DFT results

GdBO3 (Pnma) (U: 5, valence: 3) was studied in r2SCAN+U, with Gd³⁺ and U = 5 eV, where its E_g (r2SCAN+U, 4f electrons included) equals 4.96 eV.
Er6PtCl10 (#2) (U: 5, valence: 3) was studied in r2SCAN+U, with Er³⁺ and U = 5 eV, where its E_g (r2SCAN+U, 4f electrons included) equals 0.68 eV.